First-principles data

TaNb2Al (P4/mmm, #123), Mo-on-Ta substitution, sublattice concentration 1/8 / r2SCAN / energy of substitution 0.04 eV